Al2Pd, (110) thin film, about 15 Å thick, with Cd for the outermost Al by optB86b-vdW -> theoretical band gap 0.00 eV
Na4TiO4 in P-1, neutral Na vacancy (site 1 of 4), 36-atom cell, from the pure elements by DFT (r2SCAN) -> formation energy 4.31 eV
TaZrCrC3 in Imm2, (010) face, 8.9 Å film by DFT (r2SCAN) -> electronic density of states near the Fermi level (within about 0.2 eV) 0.318 states/eV per atom, spin polarization P close to the Fermi level 44.08 %, largest atomic spin magnetic moment 2.417 μB
RhIr5 in Amm2, Ag_{Rh} center, 1 in 6 by r²SCAN+D3(BJ)-ATM -> electronic density of states near the Fermi level (within about 0.4 eV) 1.195 states/eV per atom